SnO2, P on the O site in a sheet, 7.14% P-doped / r2SCAN (remark: doubtful) / VBM depth below vacuum: 7.24 eV